Ru(cyclo[CH2CHCHCHCHCH]) adsorbed on Ru(0001) precovered with 3.9 CO per nm², 1.02 nm² cell by RPBE//rev-vdW-DF2 (remark: the same calculation in rev-vdW-DF2 missed its lab check on clean surfaces) -> formation energy (against Ru(s), CH4(g) and H2(g)) 7.87 eV